Calculations on MoO3(100) [Pnma] on CuAlSe2(110) [I-42d] with r2SCAN+rVV10 yield an ideal work of separation (W_sep) of 0.60 J/m2, a shortest interatomic distance across the interface of 1.80 Å and an interface dipole barrier of 1.09 eV.

Calculations on F-43m CdSe(110) on P-4m2 CdZnTe2(112) [zincblende (110)] with r2SCAN+rVV10 yield an ideal work of adhesion of 0.87 J/m2, a shortest interatomic distance across the interface of 2.46 Å and an interface dipole potential step of -0.02 eV.

Calculations on NiSi2(110) [Fm-3m] on NiMnSb(100) [F-43m] with r2SCAN+rVV10 yield an ideal work of separation (W_sep) of 2.80 J/m2, a shortest interatomic distance across the interface of 2.13 Å and a ΔΦ (NiSi2 relative to NiMnSb) of 0.84 eV.

With r2SCAN+rVV10, we obtain for V3Si(100) [Pm-3n] on TiNb3O6(11-20) [R-3] (remark: this method failed a lab check: work of separation) an ideal work of separation (W_sep) of 1.69 J/m2.

With r2SCAN+rVV10, we obtain for Nb2O5(001) [C2/c] on Cu2MgSiS4(010) [Pmn21] an ideal work of separation (W_sep) of 0.48 J/m2, a shortest interatomic distance across the interface of 2.00 Å and an interface dipole barrier of 0.33 eV.

With r2SCAN+rVV10, we obtain for Pb(111) on a Si-terminated RuSi(111) (caesium chloride type) substrate a separation work of 1.27 J/m2, a W_adh (upper limit 2 × metal surface energy) of 0.93 J/m2, a wetting angle θ of 0 degrees and an interfacial separation of 2.28 Å.

Calculations on Hf(0001) on a Ta-terminated Ta2B(001) (CuAl2 type) substrate with r2SCAN+rVV10 yield a separation work of 4.20 J/m2, a W_adh (upper limit 2 × metal surface energy) of 4.20 J/m2, a wetting angle θ of 20 degrees and an interfacial separation of 2.51 Å.

Calculations on P63/mmc ScAl3C3(0001) on C2/c Ta2O5(100) with r2SCAN+rVV10 yield an ideal work of separation (W_sep) of 1.47 J/m2, a shortest interatomic distance across the interface of 2.08 Å and an interface dipole barrier of -1.97 eV.

Calculations on FeB(110) [Pnma] on Cu2GeTe3(010) [Imm2] with r2SCAN+rVV10 yield an ideal work of separation (W_sep) of 1.31 J/m2, a shortest interatomic distance across the interface of 2.00 Å and a ΔΦ (FeB relative to Cu2GeTe3) of 0.17 eV.

Calculations on Fe(110) on a V2O5(001) (shcherbinaite type) substrate with r2SCAN+rVV10 (remark: this method failed a lab check: a work of adhesion's change between two substrates) yield a separation work of 2.03 J/m2, a W_adh (upper limit 2 × metal surface energy) of 2.03 J/m2 and a wetting angle θ of 107 degrees.

Calculations on Al(100) [Fm-3m] on BaHCl(001) [P4/nmm] with r2SCAN+rVV10 (remark: this method failed a lab check: work of separation) yield an ideal work of separation (W_sep) of 0.29 J/m2.

With r2SCAN+rVV10, we obtain for Cmcm NbB(010) on Pm-3m CoAl(110) an ideal work of separation (W_sep) of 4.37 J/m2, a shortest interatomic distance across the interface of 2.49 Å and a ΔΦ (NbB relative to CoAl) of -0.70 eV.